{"formula": "CeEr3S6", "sg": "P21/m", "xc": "DFT-r2SCAN", "remark": "4f levels left out", "mass per unit volume [g/cm³]": 5.96, "net magnetic moment excluding Er 4f moments [μB per formula unit]": 1}
{"formula": "Ca₄InGe", "sg": "C2/c", "xc": "DFT-r2SCAN", "mass per unit volume [g/cm³]": 3.07}
{"formula": "Sr5P2", "sg": "C2/c", "xc": "r2SCAN+rVV10", "mass per unit volume [g/cm³]": 3.38}
{"formula": "MnS₆F₂", "sg": "C2/m", "xc": "r2SCAN+rVV10", "mass per unit volume [g/cm³]": 2.85}
{"formula": "HfVAl", "sg": "Imma", "xc": "DFT-r2SCAN", "mass per unit volume [g/cm³]": 8.16}
{"formula": "Zr₂Co₃Ni₄", "sg": "Fmmm", "xc": "DFT-r2SCAN", "mass per unit volume [g/cm³]": 8.55}
{"formula": "Y₅Ni₂Au", "sg": "I4/mcm", "xc": "DFT-r2SCAN", "mass per unit volume [g/cm³]": 6.69}
{"formula": "Li₁₀N₃Cl", "sg": "P6̄m2", "xc": "DFT-r2SCAN", "mass per unit volume [g/cm³]": 1.38}
{"formula": "YCu2ScO2Se2", "sg": "P4mm", "xc": "DFT-r2SCAN", "remark": "elastically unstable", "mass per unit volume [g/cm³]": 6.01}
{"formula": "Sr₇In₃N₂", "sg": "Cmmm", "xc": "DFT-r2SCAN", "mass per unit volume [g/cm³]": 4.55}
{"formula": "Ba₃SrMo₂O₉", "sg": "P3̄m1", "xc": "r2SCAN+U", "mass per unit volume [g/cm³]": 6.05}
{"formula": "CaAgRhF₆", "sg": "P4₂nm", "xc": "DFT-r2SCAN", "mass per unit volume [g/cm³]": 4.52}
{"formula": "BaPtAsO₆", "sg": "P312", "xc": "DFT-r2SCAN", "mass per unit volume [g/cm³]": 6.40}
{"formula": "C₄H₈CaO₁₀P₂", "sg": "P2/c", "xc": "r2SCAN+rVV10", "mass per unit volume [g/cm³]": 2.15}
{"formula": "La2Ir3ZnSn4", "sg": "P-4m2", "xc": "DFT-r2SCAN", "mass per unit volume [g/cm³]": 10.4}
{"formula": "BaCaMnS₃", "sg": "Cmcm", "xc": "r2SCAN+rVV10", "remark": "elastically unstable", "mass per unit volume [g/cm³]": 3.70}
{"formula": "LaYCu₂O₂Te₂", "sg": "P4mm", "xc": "DFT-r2SCAN", "mass per unit volume [g/cm³]": 6.82}
{"formula": "CaPdF₆", "sg": "R3̄m", "expt.": "CaPdF6 (LiSbF6 type, R-3): density 3.8 g/cm³ (direct density measurement)", "xc": "DFT-r2SCAN", "remark": "elastically unstable", "mass per unit volume [g/cm³]": 4.43}
{"formula": "ScIn4", "sg": "I4/m", "xc": "DFT-r2SCAN", "remark": "elastically unstable", "mass per unit volume [g/cm³]": 7.01}
{"formula": "CePd₂Zn₃", "sg": "P6/mmm", "xc": "DFT-r2SCAN", "mass per unit volume [g/cm³]": 8.58}
{"formula": "Ba₈Zn", "sg": "Fmmm", "xc": "DFT-r2SCAN", "mass per unit volume [g/cm³]": 3.58}
{"formula": "ferberite (FeWO4)", "sg": "P2/c", "expt.": "density 7.51 g/cm³ (ferberite, natural mineral)", "xc": "r2SCAN+U", "mass per unit volume [g/cm³]": 7.46}
{"formula": "SrLa₂Sb₂", "sg": "P4/mbm", "xc": "r2SCAN+rVV10", "mass per unit volume [g/cm³]": 6.01}
{"formula": "Ba₂Pd₃SnSb₄", "sg": "P4̄m2", "xc": "r2SCAN+rVV10", "mass per unit volume [g/cm³]": 7.74}